With PBEsol ΔSCF on r2SCAN+rVV10 geometries, we obtain for a surface O atom (bonded to 3 Hf, and to Ta of the adsorbate; 1.3 Å below the adsorbate-free surface's top heavy atom) beside the adsorbed product of the step O-H* + Ta(NtBu)(NEt2)3 → O-Ta(NtBu)(NEt2)2* + HNEt2 on (-111)-oriented monoclinic HfO2 after surface hydroxylation (2.3 × 10¹⁴ terminal and 2.3 × 10¹⁴ bridging OH groups/cm²) (areal coverage of 0.76 per square nanometer) (remark: its lab check passed, but had no case like this; the product may have lower forms) an O 1s binding energy (referenced to the vacuum level of the adsorbate-free surface, calibrated to one measured line) of 535.31 eV and an O 1s core-level shift with respect to the substrate line of -0.03 eV. Calculations on a surface Si atom (bonded to N and 2 Si, and to O of the adsorbate; 1.6 Å below the adsorbate-free surface's top heavy atom) beside reacted HCOOH (inserted into a surface Si-Si bond) on NH2/H-terminated Si(100)-(2×1) (one of each per dimer, all NH2 on the same side of the dimer row) (areal coverage of 0.85 per square nanometer) with HSE06 ΔSCF on r2SCAN+rVV10 geometries (remark: other products may be lower) yield a Si 2p3/2 binding energy (referenced to the vacuum level of the adsorbate-free surface, calibrated to one measured line) of 104.70 eV and a Si 2p3/2 core-level shift with respect to the substrate line of 1.34 eV. With r2SCAN+rVV10//rev-vdW-DF2, we obtain for the reaction AlH(CH3)2* → AlH(CH3)* + CH3* on Al-terminated RuAl(100) precovered with 2.5 (EtCp) per nm² (simulation cell of 1.61 nm² in the surface plane) (remark: the same calculation in rev-vdW-DF2 missed its lab check on clean surfaces' barriers; the barrier may be too high, as the path starts above the reactants' lowest state; the layer rearranges into a higher form than its reference, and a lower one may exist; the search may have missed a lower arrangement of the layer; the barrier may be too low, as DFT didn't follow the whole path; the clean surface's cell may differ in width) a difference in gas-referenced transition-state energy between the covered and clean surfaces (covered − clean) of 1.97 eV. With r2SCAN, we obtain for an O atom (bonded to 1 In and 3 Zn; 3.61 Å from the defect) at an O vacancy with one H 2.3 Å away (charge -1; as H on metal; the missing O was bonded to 1 In and 4 Zn; the metals nearest to the vacant site are Zn at 1.5 Å, Zn at 1.7 Å, Zn at 2.0 Å, Zn at 2.4 Å and In at 2.4 Å) in amorphous InZnO_x (In/Zn = 1/5) (remark: such values missed their lab check; a learned potential made the glass; it may ionize in a larger cell; metals trap two of the electrons, and in HSE06 such forms are almost never as stable as charge +1) a NQCC C_Q for ¹⁷O of 2.70 MHz and an electric-field-gradient (EFG) asymmetry η of 0.72. With HSE06 on r2SCAN geometries, we obtain for an O atom (bonded to 3 In and 1 Zn; 3.92 Å from the defect) at interstitial H (charge +1; as a hydroxyl; nearest metals Zn at 2.4 Å, In at 2.6 Å, In at 2.7 Å, In at 2.7 Å and Zn at 3.0 Å) in amorphous InZnO_x (In/Zn = 2/1) (remark: such values missed their lab check; a learned potential made the glass; includes a lasting rearrangement of the glass) a NQCC C_Q for ¹⁷O of 2.21 MHz. With RPBE, we obtain for one adsorbed Nb atom on an Al(100) substrate (remark: the same calculation in r2SCAN+rVV10 missed its lab check on barriers; the adatom is metastable, as it's lower once it enters or rearranges the surface; functionals disagree on its spin) an Ea (exchange mechanism, adatom with surface atom) of 0.143 eV. Calculations on an ordered monolayer of the silanetriol C8H20O3Si (O-H* + R-Si(OH)3 → O-Si(OH)2R* + H2O, R = octyl) on α-quartz SiO2(10-10) with 7.6 vicinal silanols per nm² (Γ = 3.82 molecules nm⁻², 1/cell) with r2SCAN+rVV10 on rev-vdW-DF2 geometries (remark: not checked against measurements; the silanes aren't cross-linked) yield a grafting energy per molecule from the vapour onto the ungrafted surface (favourable when negative) of -1.26 eV. With LAK on r2SCAN geometries, we obtain for bulk ZnTe (F-43m) in which 1.56% of the tellurium sites are occupied by bromine (impurity density 2.8×10²⁰ cm⁻³) (periodically repeated neutral impurity, at the pure host's r2SCAN+rVV10 lattice constants, SOC not included) (remark: not checked against measurements) a Fermi level position above the conduction band edge of the undoped host in the rigid-band approximation (RBA) at the same electron count of 0.395 eV and a DOS at the Fermi level in the rigid-band approximation (undoped host, same electron density) of 2.6e+21 per eV per cm³. Calculations on cleavage on the (01-12) plane of Sb (R-3m) (A7 structure, cut between atomic planes 2.92 Å apart) with r2SCAN (remark: not checked against measurements) yield a sum of the unrelaxed surface energies of the two cleavage faces (γ1 + γ2) of 0.955 J m-2, a σ_max of the rigid traction–separation curve of 7.06 GPa, a separation δ at maximum traction of 0.49 Å and an unrelaxed cleavage energy per broken bond of 0.60 eV. With ωB97M-V//ωB97X-D3(BJ), we obtain for the gas-phase dissociative ionization e⁻ + SeCl(NEt2) → SeCl⁺ + NEt2 + 2 e⁻ (remark: not checked against measurements) a thermochemical threshold Eth(0 K) of 11.60 eV. With rev-vdW-DF2, we obtain for an ordered monolayer of the alcohol C18H38O (R-OH → RO* + H*, R = octadecyl, H* on a surface anion) on pristine (100) face of MgO (Γ = 4.55 molecules nm⁻², 2/cell) (remark: this kind of calculation missed its lab check; protons moved, so the layer isn't quite the equation's product) a d_SAM (top uncoated-surface atom to top adsorbate atom, excl. H) of 20.0 Å. Calculations on TS-1 of Si-Si bond breaking by the OH⁻ anion in the silicon model cluster Si(SiH3)F2-SiH3 in aqueous solution (6 further explicit waters, etchant at 1 mol/L, associative path; at this point: Si-O forms and H transfer) with B3LYP-D4/C-PCM yield a Si–Si_LG distance (LG: leaving group) of 2.342 Å, an imaginary frequency magnitude of 418 cm⁻¹, an incipient Si–O bond length of 2.487 Å and a forming bond–leaving group bond angle of 79 degrees. With LAK on r2SCAN geometries, we obtain for C-substituted GaAlAs2 (P-4m2, 3.12% of As atoms replaced, dopant density 6.8×10²⁰ cm⁻³) (chemically ordered alloy, periodic neutral impurities, r2SCAN lattice of the undoped host, spin-orbit coupling neglected) (remark: the same calculation in HSE06 missed its lab check) a calculated doped-minus-undoped band gap difference using the host-like band edges of -0.041 eV. Calculations on a shorted capacitor of wurtzite AlN (0001) between Ti-ended TiN(111) electrodes (8 cation planes thick, rock-salt TiN strained to fit the film, abrupt single-domain model, with 1 N added for each outermost cation at its top interface) with r2SCAN+rVV10 (remark: not checked against measurements; an electrode reconstructed) yield a polarisation-induced change in mean electron barrier Δφn (both interfaces, up state minus down state) of -0.60 eV, a ΔE (Pup state minus P_down state) of -4.13 J m-2 and a bias VTE on the top electrode for degenerate ±P states (linear approximation) of 1.54 V. With optB88-vdW//rev-vdW-DF2, we obtain for SiH3SiH2 adsorbed on Rh(211) precovered with 1.7 acac per nm² (1.78 nm² cell, acac: acetylacetonate) (remark: the same calculation in rev-vdW-DF2 missed its lab check on clean surfaces) a formation energy referenced to gas-phase SiH4 and H2 of -1.60 eV. Calculations on the Si(NH2)2(OH)-NHSiH3 + H3PO4 reaction in water (Si–N bond breaking, silicon nitride cluster model) (2 extra explicit H2O, [etchant] = 1 M, second alternative to the lowest path found, associative) with ωB97M-V/C-PCM//B3LYP-D4 (remark: this method missed its lab check; rough, as a constrained structure stands in for a saddle; ωB97M-V's Si-N barriers are far below those from measured etch rates) yield a Gibbs energy of activation at 25 °C taken as the largest increase from the reactants or any preceding minimum of 54.7 kJ/mol. Calculations on substitutional Be on the Ga site neighboring substitutional Si on the Ga site in GaN (charge 0, Cs symmetry, local vibrational mode: the 2nd highest of 9, mainly a stretch of N-Si) with PBEsol at r2SCAN's lattice (remark: may lie within the host's longitudinal optical band) yield an ω_harm of 750 cm⁻¹. With r2SCAN-D4/SMD//B3LYP-D4, we obtain for Hf-O bond cleavage in the Hf(OH)3-OZr(OH)3 cluster model of doped or mixed HfO2 by H3PO4 in aqueous solution (3 additional explicit water molecules, 1 M etchant, pathway in which the metal first binds the incoming group) (remark: this method missed its lab check; the change with temperature is unreliable; the metal has fewer neighbors than in many solids, so may react far more easily than its film; the metal may hold too few waters; ωB97M-V's barriers on metals are below measured ones; forms with a further bridge, which can be much lower, were left out) a log10 of the pseudo-first-order Eyring rate constant per bond in s⁻¹ at 80 °C and 1 mol/L etchant of 4.6 and a log10 of the pseudo-first-order Eyring rate constant per bond in s⁻¹ at 160 °C and 1 mol/L etchant of 6.1. With HSE06 on r2SCAN+rVV10 geometries, we obtain for zinc-blende-type ZnO alloyed with Sn, with cation-site fractions of 2.08% Sn and 2.08% compensating vacancies (fully relaxed Zn46SnO48 supercell, one special quasi-random structure) (remark: not checked against measurements) an energy relative to the wurtzite phase of 32.5 meV per formula unit. Calculations on substitutional Al on the B site in h-BN (P63/mmc, hexagonal) (N↑ − N↓ equivalent to 1 μB at q = -1 and 0 μB at q = -2) with HSE06 (remark: one charge is never the lowest (negative U); such barriers missed their lab check, and real ones can be far lower) yield a classical electron capture barrier at charge -1 from the configuration coordinate diagram of 0.10 eV and a Marcus-theory energy barrier to electron capture, initial charge -1 of 0.10 eV. With r2SCAN on HSE06 geometries, we obtain for a substitutional Co atom in Ge (at the measured lattice, charge 0, spin 1/2, about C3v symmetry, nucleus: Ge with 4 Ge at 2.45 to 2.47 Å, 3.97 Å from the atom with the most spin, mean of 6 alike) (remark: may be spin-contaminated) a ∫(ρ↑ − ρ↓) dV over the atom's Voronoi cell of -0.014 electrons. Calculations on *CH3CH2I → *CH3CHI + *H on PF3*-precovered Ir(111), 2.9 PF3* nm⁻² (simulation cell of 1.03 nm² in the surface plane) with RPBE//rev-vdW-DF2 (remark: further bonds break past the saddle) yield an activation barrier relative to the adsorbed reactant of 1.48 eV and a difference in gas-referenced transition-state energy between the covered and clean surfaces (covered − clean) of 0.39 eV. With r2SCAN with HSE06 band edges, we obtain for substitutional Nb on the Al site in ordered Sc0.125Al0.875N (Cm, monoclinic) (ordered alloy structure, 2a position with 4 bonds to N averaging 1.91 Å in the host, growth conditions minimizing the defect formation energy, μ − μ(element) = -0.39 eV for Nb and -0.51 eV for Al) (remark: the host itself is unstable; the chemical potentials are unsure; the defect may not keep this charge in a larger cell; an unsure finite-size correction; not checked against measurements) a ΔEf(q = -3) with the Fermi energy at the VBM of 19.52 eV. With ωB97M-V//ωB97X-D3(BJ), we obtain for the gas-phase protolysis TiI4 + PH3 → Ti(PH2)I3 + HI (remark: this method missed its lab check on activation energies) an activation enthalpy at 298 K relative to the separated reactants on the singlet surface of 145.7 kJ/mol.